Computed values

## Sc4ZrZn (P4/mmm)
BEEF-vdW results
DOS near EF (about ±0.4 eV): 1.381 states/eV per atom

## Mn₂Fe₂N (P4/mmm, no. 123)
MS-B86bl results
DOS near EF (about ±0.4 eV): 0.592 states/eV per atom
near-EF spin polarization: -33.68 %
largest local spin magnetic moment μ_spin: 3.203 μ_B
formation energy referenced to the Pm3̄m phases of Mn₄N and Fe₄N: -60.66 meV/atom

## Cr8Al3B (P422)
r2SCAN results
DOS near EF (about ±0.4 eV): 0.862 states/eV per atom

## In₇Pb₂ (P3̄1m, no. 162)
r2SCAN results
DOS near EF (about ±0.4 eV): 0.443 states/eV per atom
maximum zone-centre phonon frequency ω_max of the modelled cell: 105.0 1/cm

## Ag₃PdAl₃ (I4mm, no. 107)
r2SCAN results
DOS near EF (about ±0.4 eV): 0.264 states/eV per atom
maximum zone-centre phonon frequency ω_max of the modelled cell: 312.8 1/cm

## WPt₅ (P2/m, no. 10)
PBEsol+SOC results
DOS near EF (about ±0.4 eV): 0.861 states/eV per atom

## Y₃ScC₂ (R3̄m, no. 166)
HSE06 results
DOS near EF (about ±0.4 eV): 0.512 states/eV per atom
G_Hill: 38.75 GPa
aggregate Young's modulus Y (VRH): 98.64 GPa
single-crystal elastic constant C11: 176.5 GPa
single-crystal elastic constant C12: 48.63 GPa
single-crystal elastic constant C13: 24.47 GPa

## Ta₃NbSe₈ (R3̄m, no. 166)
r2SCAN+D3(BJ) results
DOS near EF (about ±0.4 eV): 0.487 states/eV per atom
maximum zone-centre phonon frequency ω_max of the modelled cell: 285.9 1/cm
formation energy referenced to the R3̄m phases of TaSe₂ and NbSe₂: -2.037 meV/atom